Computed values

Compound & Space group & Method & Result \\
\hline
cubic EuLiCs2I6 & Fm-3m & r2SCAN+rVV10 & magnetisation μ0M 0.16 T; spin polarization P at the Fermi energy 76 % \\
arsenopyrite-type RhP2 & P21/c & r2SCAN+SOC & spin-orbit-induced spin splitting in the valence band 0.00 meV; coefficient α of the SOC-induced valence-band spin splitting 0.00 eV Å; magnitude of the conduction-band spin splitting 0.00 meV; conduction band spin splitting parameter αc 0.00 eV Å \\
triclinic C9H11FN6O2 & P-1 & r2SCAN+rVV10 & formation energy per atom -0.35 eV atom⁻¹ \\
monoclinic Ag2KCs3Sb2 & Pm & r2SCAN+rVV10 & energy above hull (E_hull) 12 meV per atom; cohesive energy Ec 2.39 eV atom⁻¹; calculated density 4.76 g/cm3; E_form (SOC) -0.488 eV atom⁻¹ \\